Computed values

Task: estimate the rev-vdW-DF2 result for Br_S in free-standing monolayer 2H-MoS2 (remark: such values missed their lab check).
Answer: trap level Et − Ev (+/0) 1.12 eV, trap depth Ec − Et (+/0) 0.60 eV, defect level ε(+1/0) with respect to the vacuum level -5.04 eV, trap level Et − Ev (0/-) 1.98 eV, trap depth Ec − Et (0/-) -0.25 eV and defect level ε(0/-1) with respect to the vacuum level -4.18 eV

Q: What does r²SCAN with HSE06 band edges give for Ru at an interstitial site (Ru_i) in alpha-AlF3 (#167) (remark: a lower state may be missing; less sure for a partly filled d or f shell; an unsure finite-size correction; the host's gap may be too narrow; the guest may have taken a host atom's site)?
A: The trap level Et − Ev (3+/2+) is 3.47 eV and the trap depth Ec − Et (3+/2+) is 7.04 eV.

Q: What does HISS give for Au substituting for Si (Au_Si) in β-Si3N4 (#176) (net spin 2 μB at charge +1 and 1 μB at charge 0) (remark: the spin is unsure; this method missed its lab check)?
A: The trap level Et − Ev (+/0) is 0.67 eV and the trap depth Ec − Et (+/0) is 5.95 eV.

Q: What does DD-r²SCAN give for the vacancy next to Sn at a substitutional site (V_Si–Sn_Si) in diamond cubic Si (#227) (net spin 1 μB at charge +1 and 2 μB at charge 0) (remark: it has rearranged away from the named sites; the spin is unsure)?
A: The trap level Et − Ev (+/0) is 0.19 eV and the trap depth Ec − Et (+/0) is 0.96 eV.

Q: What does r2SCAN give for a vacancy of Zn in wurtzite ZnO (P63mc) (net spin 2 μB at charge 0 and 1 μB at charge -1) (remark: this method missed its lab check)?
A: The trap level Et − Ev (0/-) is 0.20 eV and the trap depth Ec − Et (0/-) is 1.06 eV.

Q: What does r2SCAN give for F on O's site next to a vacancy of O in beta-Ga2O3 (C2/m) (in its lowest form at each charge) (remark: the pair may not be bound; its two charges lie on unlike sites or axes; not checked against measurements)?
A: The trap level Et − Ev (3+/+) is 1.33 eV, the rate of change with pressure of ET − EV for the (+3/+1) level is -19 meV/GPa and the pressure coefficient of the (+3/+1) transition level relative to the conduction band, as depth below the CBM is 64 meV/GPa.

Q: What does DD-RSH-CAM give for Pd at an interstitial site (Pd_i) in monoclinic ZrO2 (#14) (remark: a lower state may be missing; less sure for a partly filled d or f shell; this method missed its lab check)?
A: The trap level Et − Ev (2+/+) is 3.60 eV, the trap depth Ec − Et (2+/+) is 2.68 eV, the trap level Et − Ev (+/0) is 4.00 eV and the trap depth Ec − Et (+/0) is 2.29 eV.

Q: What does r2SCAN give for Ti at an interstitial site (Ti_i) in monoclinic HfO2 (#14) (in its lowest form at each charge) (remark: the spin is unsure; not checked against measurements)?
A: The trap level Et − Ev (3+/2+) is 2.46 eV, the rate of change with pressure of ET − EV for the (+3/+2) level is -11 meV/GPa and the pressure coefficient of the (+3/+2) transition level relative to the conduction band, as depth below the CBM is 17 meV/GPa.